[SevenNet-0 (machine-learned potential)] cubic perovskite CsPbCl3, biaxially strained by +0.8% in the (001) plane (remark: without LO-TO splitting): highest zone-center phonon frequency = 107 cm⁻¹
[PET-OMAD-S (machine-learned potential)] rock-salt LaAs (remark: without LO-TO splitting): highest zone-center phonon frequency = 110 cm⁻¹
[MACE-MPA-0 (machine-learned potential)] HfSi5N8 (Pm) (remark: without LO-TO splitting): highest zone-center phonon frequency = 985 cm⁻¹
[PBE] HfB2 (P6/mmm), on the lattice of TaB2 (remark: without LO-TO splitting): highest zone-center phonon frequency = 849 cm⁻¹
[PBE] ordered Mg0.5Zn0.5Se (P3m1), +2.25% strain along the [11-20] axis, no transverse cell relaxation (remark: without LO-TO splitting): highest zone-center phonon frequency = 274 cm⁻¹
[SevenNet-l3i5 (machine-learned potential)] In2GaPAs2 (P3m1) (remark: without LO-TO splitting): highest zone-center phonon frequency = 329 cm⁻¹
[GFN1-xTB (tight binding)] TiS2 (P-3m1), +3% biaxial strain in the (0001) plane, other dimensions held (remark: doubtful: it relaxed to a cell whose proportions differ from the given one's by over 8%; without LO-TO splitting): highest zone-center phonon frequency = 297 cm⁻¹
[PBE+D3(BJ)] Hf2ZrTiS8 (P2/m), uniaxial [010] strain of +4.5% (remark: without LO-TO splitting): highest zone-center phonon frequency = 338 cm⁻¹
[PBE] In2AlSbAs2 (I-4m2), biaxially strained by -3% in the (001) plane (remark: without LO-TO splitting): highest zone-center phonon frequency = 333 cm⁻¹
[PET-OMat-S+D3(BJ) (machine-learned potential)] Hf2TiS3Se3, free-standing 2D crystal, in-plane strain: +1%, biaxial (remark: without LO-TO splitting): highest zone-center phonon frequency = 319 cm⁻¹
[MACE-MPA-0 (machine-learned potential)] ordered In0.5Al0.5N (Pmn21), at 3 gigapascals (remark: without LO-TO splitting): highest zone-center phonon frequency = 724 cm⁻¹
[GFN1-xTB (tight binding)] ZrTi5N6 (C2/m) (remark: without LO-TO splitting): highest zone-center phonon frequency = 473 cm⁻¹
[revPBE] epsilon-TiH2 (I4/mmm), +0.5% biaxial strain in the (110) plane (remark: without LO-TO splitting): highest zone-center phonon frequency = 1304 cm⁻¹
[SevenNet-0 (machine-learned potential)] ordered HgSe0.5Te0.5 (P3m1), +3% strain along the [11-20] axis, no transverse cell relaxation (remark: without LO-TO splitting): highest zone-center phonon frequency = 139 cm⁻¹
[PBEsol] TiZrCN (P4/mmm), +1.5% uniaxial strain along [100] (remark: without LO-TO splitting): highest zone-center phonon frequency = 606 cm⁻¹
[PET-OMat-S (machine-learned potential)] KScFe2O4 (P4/mmm) (remark: without LO-TO splitting): highest zone-center phonon frequency = 616 cm⁻¹